First-principles data

formula, space group, theory, volume [Å³ per atom]
CsAgTe, I4/mmm, r2SCAN+rVV10, 49.2
hexagonal Cs3CuO3, P63/m, r2SCAN+rVV10, 25.4
orthorhombic HfSiV, Pnma, r²SCAN, 15.8
BaMg2Ag2, P4/nmm, GGA-PBE, 27.3
rhombohedral Cu3K2NaP2, R3m, HSEsol, 21.1
monoclinic AlCoO5Sr2, Cc, r²SCAN, 13.1
tetragonal CsMgP, P4/nmm, r2SCAN+rVV10, 28.4
RbCoF4, P4/mmm, HSE06, 16.0
tetragonal AuCs2CuI6, I4/mmm, r²SCAN, 41.4
triclinic As2K4O7, P1, GGA-PBE, 18.2
hexagonal CuO3Tm, P63/mmc, r²SCAN, 11.8
Li2MgGeS4, Pc, r²SCAN, 21.0
monoclinic H4OsP4, C2/m, r²SCAN, 11.8
tetragonal LaO7RbRu2, P4/mmm, r²SCAN, 14.3
cubic Nb3Ni, Pm-3n, GGA-PBE, 16.5
K2AgAuCl6, C2/m, r2SCAN+rVV10, 26.6